{"compound": "BaGeTeO6", "space_group": "P-31c", "method": "DFT-r2SCAN", "⟨q_Bader⟩(Ba) [e]": 1.71, "⟨q_Bader⟩(Ge) [e]": 2.53, "⟨q_Bader⟩(Te) [e]": 3.41, "⟨q_Bader⟩(O) [e]": -1.27}